Calculated properties

CCSD(T)//ωB97X-D3(BJ) gives the electron-attachment-induced cleavage of vapor-phase HfF4(NH3) into neutral HfF3(NH3) and the atomic fluorine anion (remark: not checked against measurements) a thermodynamic threshold energy at 0 K of 3.75 eV.
CCSD(T)//ωB97X-D3(BJ) predicts that the gas-phase ion-pair formation e⁻ + SiCl3(OMe) → SiCl2(OMe)⁺ + Cl⁻ + e⁻ (remark: not checked against measurements) has a thermodynamic threshold energy at 0 K of 8.53 eV.
B2GP-PLYP-D3(BJ)//ωB97X-D3(BJ) gives the gas-phase dissociative ionization e⁻ + PCl2(SMe) → PCl2⁺ + SMe + 2 e⁻ (remark: not checked against measurements) a thermodynamic threshold energy at 0 K of 11.21 eV.
ωB97M-V//ωB97X-D3(BJ) predicts that the V(NH2)2 + O⁺ + 2e⁻ channel in the electron ionization of gas-phase VO(NH2)2 (remark: not checked against measurements) has a thermodynamic threshold energy at 0 K of 20.17 eV.